First-principles data

compound & theory & E − E$_{start}$ [eV] \\
\hline
Si(001) surface with 1 C, 3 O and 2 H atoms added (configuration 781414) & PBEsol & -0.86 \\
SiC: 4H-SiC with 3 C added and 1 Si removed, structure 8be9a0 & PBEsol & -4.58 \\